First-principles data

According to r²SCAN, rhodium substituting for silicon (RhSi) in Co2HfSi2 (space group I4/mmm) (1 of 10 replaced) has a near-Fermi-level density of states (DOS, window half-width ≈ 0.4 eV) of 0.532 states/eV per atom.
According to r²SCAN, AlAuTe2 (space group I-42d) has a calculated E_g of 0.73 eV.
At the PET-OMat-S (machine-learned potential) level, the (110) surface of Fe5Pt2PdNi2 (space group P4/mmm) (5.6 Å film) shows an E_surf of 2.13 J/m².
At the LDA level, the neutral boron interstitial (B_i) in CaNSnY2 (space group P4/mmm) (30-atom supercell, referenced to the pure elements) (remark: doubtful: it includes the strain energy of another functional's geometry) shows a formation energy of 1.14 eV.
According to r2SCAN+D3(BJ), InS3Sc (space group Cmc21) has a CBM effective mass of 1.22 m₀.
At the r²SCAN level, a (010) slab of La6PtSe5 (space group C2/m) (6.4 Å thick) (remark: doubtful: the gap is so narrow that the bands may be crossed or inverted) shows a calculated E_g of 0.09 eV.
According to r2SCAN+rVV10, a neutral Ta-on-V antisite (site 2 of 2) in TaWV2S8 (space group Pmm2) (24-atom cell) has a near-Fermi-level density of states (DOS, window half-width ≈ 0.4 eV) of 0.278 states/eV per atom, a spin polarization near the Fermi level of -24.09 %, a cell spin magnetic moment of 5.046 Bohr magnetons and a largest atomic spin magnetic moment of 1.361 Bohr magnetons.
At the HSE06 level, the neutral hydrogen interstitial (H_i) in Ca2Ga4InZn3 (space group P-4m2) (30-atom supercell, referenced to the pure elements) (remark: doubtful: it includes the strain energy of another functional's geometry) shows a formation energy of 0.41 eV.
At the HSEsol level, a 2D sheet of germanium phosphide (GeP) shows an ionization energy of 6.09 eV.
At the AM05 level, calcium substituting for copper (CaCu) in CdCu2GeTe4 (space group I-42m) (1 of 8 replaced) (remark: doubtful: it includes the strain energy of another functional's geometry) shows a substitution energy of -1.47 eV.
According to r2SCAN+rVV10, scandium(III) sulfide (Sc2S3) (space group Fddd) has a calculated largest E_g near the Fermi energy of 1.359 eV and a calculated energy gap between occupied and unoccupied states of 1.359 eV. Measurements on it find a band gap of 2.8 eV.
According to r2SCAN+SOC, a (101) slab of Mo2Ta3W (space group P4/mmm) (9.1 Å thick) has a near-Fermi-level density of states (DOS, window half-width ≈ 0.2 eV) of 0.798 states/eV per atom.
At the r²SCAN level, a (110) slab of Au2La8Pt (space group C2/m) (15.0 Å thick) shows an E_surf of 0.85 J/m².
At the DD-RSH-CAM level, a neutral Zn-on-Mg antisite (site 2 of 2) in Mg2Cd2Zn3O7 (space group R3m) (42-atom cell) shows a calculated largest E_g near the Fermi energy of 2.907 eV and a calculated energy gap between occupied and unoccupied states of 2.907 eV.
At the WC level, AgBiF5 (space group C2/c) shows a near-Fermi-level density of states (DOS, window half-width ≈ 0.4 eV) of 0.251 states/eV per atom.
At the HSE06 level, Li3Hg2In3Se3S5 (space group P1) shows an average distance between S and its 4 nearest neighbours of 2.498 Å.